Computed values

* CaZrTeO6 (space group P312): DFT-r2SCAN crystallographic density D$_{x}$ 4.78 g/cm³, formation energy with respect to competing phases 49 meV atom⁻¹, crystal binding energy relative to isolated atoms 5.52 eV per atom
* rhombohedral LaCa$_{2}$N$_{2}$ (space group R-3m, #166): DFT-r2SCAN crystallographic density D$_{x}$ 3.68 g/cm³, formation energy with respect to competing phases 22 meV atom⁻¹, crystal binding energy relative to isolated atoms 4.66 eV per atom, Fermi-level density of states 0.16 per eV per atom
* SrPtZn4 (space group P-6m2): DFT-r2SCAN crystallographic density D$_{x}$ 8.23 g/cm³, formation energy with respect to competing phases 44 meV atom⁻¹, crystal binding energy relative to isolated atoms 2.67 eV per atom, Fermi-level density of states 0.51 per eV per atom
* ullmannite (nickel antimony sulfide): DFT-r2SCAN crystallographic density D$_{x}$ 6.76 g/cm³, formation energy with respect to competing phases -12 meV atom⁻¹, crystal binding energy relative to isolated atoms 3.73 eV per atom, Fermi-level density of states 0.40 per eV per atom; vs experimental value: density 6.65 g/cm³ (ullmannite)